Zr2NbSn (P4/mmm)
functional: DFT (r2SCAN)
density of states at the Fermi energy: 0.65 per eV per atom

Sc4Cu2AgGa (R-3m)
functional: DFT (r2SCAN)
density of states at the Fermi energy: 0.67 per eV per atom

tetragonal intermetallic BaIrGa (P4/nmm)
functional: r²SCAN+rVV10
density of states at the Fermi energy: 0.090 per eV per atom

monoclinic NpCrOS₂ (C2/m)
functional: DFT (r2SCAN)
density of states at the Fermi energy: 0.030 per eV per atom

Sr2Cr3As2O2 (I4/mmm)
functional: DFT (r2SCAN)
density of states at the Fermi energy: 0.37 per eV per atom

Sr3Pd4Zn4 (Immm)
functional: DFT (r2SCAN)
density of states at the Fermi energy: 0.38 per eV per atom

tetragonal Co₅B₂P (I4/mcm)
functional: DFT (r2SCAN)
density of states at the Fermi energy: 0.47 per eV per atom

orthorhombic Sc₃Se₄ (scandium selenide) (Cmmm)
functional: DFT (r2SCAN)
density of states at the Fermi energy: 0.29 per eV per atom

tetragonal La₂NiIr₄P₃ (lanthanum nickel iridium phosphide) (P4̄m2)
functional: DFT (r2SCAN)
density of states at the Fermi energy: 0.36 per eV per atom

V4C2AsS (P-6m2)
functional: DFT (r2SCAN)
density of states at the Fermi energy: 0.57 per eV per atom

CaRhSn (P-62m)
functional: DFT (r2SCAN)
density of states at the Fermi energy: 0.47 per eV per atom

monoclinic La₅YSe₆ (lanthanum yttrium selenide) (C2/m)
functional: r²SCAN+rVV10
density of states at the Fermi energy: 0.61 per eV per atom